Formula; System; Theory; Remark; log10 of the ratio of the uptake rate on H-terminated Si to that on SiO2 at 400 °C; log10 of the ratio of the uptake rate on H-terminated Si to that on SiO2 at 500 °C; log10 of the ratio of the uptake rate on H-terminated Si to that on SiO2 at 600 °C
Si(100)-(2×1), with one H on each dimer atom versus amorphous SiO2 with 4.1 OH per nm²; initial uptake of SiH3Cl with no inhibitor, precursor at 10 Pa; transition-state theory on ωB97M-V//r2SCAN+rVV10 (no better than guessing on published processes); "r2SCAN+rVV10 missed its lab check on sticking probabilities; first steps on ideal surfaces, not a film's selectivity; one patch of a glass that a learned potential made; the slab has a lower form; this approach missed its lab check on selectivity"; -7.3; -6.2; -5.3